First-principles data

With HSE06, we obtain for a tantalum substitutional on germanium in tetragonal germanium(IV) oxide (net spin 0 μB at charge +1 and 1 μB at charge 0) a mass-weighted displacement ΔQ between the charge states (+1/0) of 1.02 amu^½ Å and a largest displacement of an atom between the charge states (+1/0) of 0.06 Å.
Calculations on the copper–zinc complex (Cuᵢ–Zn_Si) in elemental silicon-I (net spin 1 μB at charge 0 and 0 μB at charge -1) with HSE06 yield a mass-weighted displacement ΔQ between the charge states (0/-1) of 1.54 amu^½ Å and a largest displacement of an atom between the charge states (0/-1) of 0.12 Å.
Calculations on the hafnium–carbon complex (Hf_Si–C_Si) in beta-trisilicon tetranitride (net spin 1 μB at charge +1 and 0 μB at charge 0, in a metastable form at charge 0) with DD-r2SCAN yield a mass-weighted displacement ΔQ between the charge states (+1/0) of 2.02 amu^½ Å and a largest displacement of an atom between the charge states (+1/0) of 0.21 Å.
Calculations on the phosphorus–phosphorus complex (P_Si–P_Si) in alpha-quartz silicon(IV) oxide (net spin 1 μB at charge +1 and 0 μB at charge 0) with DD-r2SCAN (remark: one charge is never the lowest (negative U)) yield a mass-weighted displacement ΔQ between the charge states (+1/0) of 4.96 amu^½ Å and a largest displacement of an atom between the charge states (+1/0) of 0.70 Å.
Calculations on the vacancy–scandium complex (V_O–Sc_Hf) in monoclinic hafnium(IV) oxide (on the O site with 3 Hf neighbours at a mean 2.08 Å, net spin 0 μB at charge +1 and 1 μB at charge 0, in a metastable form at charge 0) with HISS yield a mass-weighted displacement ΔQ between the charge states (+1/0) of 3.32 amu^½ Å and a largest displacement of an atom between the charge states (+1/0) of 0.26 Å.
Calculations on a tungsten substitutional on aluminum in alpha-aluminum(III) oxide (net spin 0 μB at charge +3 and 1 μB at charge +2) with r²SCAN (remark: a lower state was found) yield a mass-weighted displacement ΔQ between the charge states (+3/+2) of 1.18 amu^½ Å and a largest displacement of an atom between the charge states (+3/+2) of 0.11 Å.
With DD-r2SCAN, we obtain for the scandium–fluorine complex (Sc_Ga–F_N) in hexagonal gallium mononitride (net spin 0 μB at charge +2 and 1 μB at charge +1) (remark: one charge is never the lowest (negative U)) a mass-weighted displacement ΔQ between the charge states (+2/+1) of 4.00 amu^½ Å and a largest displacement of an atom between the charge states (+2/+1) of 0.73 Å.
With DD-r2SCAN, we obtain for the vacancy–gallium complex (V_Si–Ga_Si) in 4H-carborundum (P6₃mc, No. 186) (on the hexagonal site of Si and the hexagonal site of Si, net spin 2 μB at charge -1 and 3 μB at charge -2) (remark: the same atoms are lower as another defect; the spin is unsure; may be a broken-symmetry spin state; the pair isn't bound at some charges) a mass-weighted displacement ΔQ between the charge states (-1/-2) of 0.66 amu^½ Å and a largest displacement of an atom between the charge states (-1/-2) of 0.07 Å.
With HISS, we obtain for W on In's site next to a vacancy of Ga in InGaZnO4 (P2/m) (with its cations ordered, on the In site with 6 O neighbours at a mean 2.19 Å, net spin 2 μB at charge +2 and 1 μB at charge +1) a mass-weighted displacement ΔQ between the charge states (+2/+1) of 3.86 amu^½ Å and a largest displacement of an atom between the charge states (+2/+1) of 0.26 Å.